Task: estimate the r²SCAN result for LaN12Sr4ThW4 in Cmmm, No. 65.
Answer: mean atomic volume 15 Å^3/atom

Task: estimate the r²SCAN result for Ti2V8Cd2Al4C5 in P-3m1.
Answer: shear modulus μ 102 GPa and E-modulus 253 GPa

Q: What does r²SCAN give for Al2CsF15Ti2 in C2, No. 5?
A: The incompressibility is 27 GPa.

Q: What does r²SCAN give for CsN35Si14Ta14 in P-3, No. 147?
A: The mean atomic volume is 13 Å^3/atom.

When Cu3S3Sb (phase not stated) is measured, the band gap is 1.83 eV (approximate value).
Task: estimate the HSE result for Cu3S3Sb in P2_12_12_1, No. 19.
Answer: calculated E_gap 2.0 eV

Q: What does r²SCAN give for MgMnO12Ta4(110) surface in Cmmm, No. 65?
A: The surface energy is 1.2 J/m².

Q: What does r²SCAN give for Ni3Ru2Al6 in P-3m1?
A: The shear modulus μ is 112 GPa and the E-modulus is 276 GPa.

Task: estimate the PBEsol against the same mixture relaxed again result for Ba5O15Pa4 in P-3c1, No. 165 (compare: mixture).
Answer: formation energy with respect to competing phases (PBEsol) 33 meV atom⁻¹

Task: estimate the HSE06+D3 result for AuGaS2 in Ibam, No. 72.
Answer: mean atomic volume 21 Å^3/atom

Q: What does r²SCAN give for HfIn2Ru2 in I4/mmm, No. 139?
A: The mass density is 11.45 g/cm³, the formation energy with respect to competing phases is 116 meV atom⁻¹, the cohesive energy (E_coh) is 5.12 eV/atom and the DOS(E_F) is 0.04 per eV per atom.

Q: What does r²SCAN give for H in an interstitial position in InMg5Sb4 in Cm, No. 8 (remark: in a cell of 30 atoms)?
A: The H–host binding energy for a single guest atom is -0.69 eV and the V(host + one H atom) − V(host) is 41.1 Å^3.

Task: estimate the r2SCAN+rVV10 result for B4AsP3 in P3m1.
Answer: mass density 3.62 g/cm³, formation energy with respect to competing phases 32 meV atom⁻¹ and cohesive energy (E_coh) 5.23 eV/atom

Task: estimate the an optimally tuned hybrid (PBE-based, with a spin-orbit correction) result for Ac3CuSe7Si in P6_3, No. 173.
Answer: calculated lowest direct band gap minus fundamental band gap from the optimally tuned hybrid 0.23 eV

Task: estimate the RPBE result for anticotunnite Mg2Si(100) surface.
Answer: E_ads(N) from RPBE 0.04 eV

Q: What does r2SCAN+rVV10 give for C4GaV8(40-1) surface in C2/m, No. 12?
A: The work function φ is 4.1 eV.

Task: estimate the r2SCAN+U result for Ba3Fe2O6 in I4/mmm, No. 139.
Answer: calculated E_gap 2.1 eV